Calculated properties

Compound  Space group  Theory  DOS within ~0.4 eV of EF [states/eV per atom]  Spin polarization near EF [%]  Largest single-site spin moment (m_max) [Bohr magnetons]  experimental value
Fe3O4  Fd-3m  DFT (LDA)  0.941  -83.08  3.256  ordered moment = 3.6 μB (single crystal, for Fe, 298 K, B (octahedral) site, possibly 1.2% Ti, room temperature uncertain)